Formula & System & Theory & Remark & s-orbital spin population in the atom's PAW sphere [electrons] & Atomic p spin population (PAW sphere) [electrons] & on-site d spin population (PAW sphere) [electrons] \\
\hline
low-density amorphous InGaZnO4 (5.53 g/cm³) & Zn atom (neighbours O at 1.99, 2.00, 2.09, 2.11 and 2.11 Å; nearest metal Zn at 3.01 Å; 6.3 Å from the defect) at an O vacancy (charge +1; the missing O was bonded to 3 In and 1 Ga; nearest metals Ga at 2.2 Å, In at 2.3 Å, In at 2.4 Å, In at 2.8 Å and In at 3.0 Å) & r2SCAN & a learned potential made the glass; this form is never the stable one in HSE06 & 0.002 & 0.003 & 0.010 \\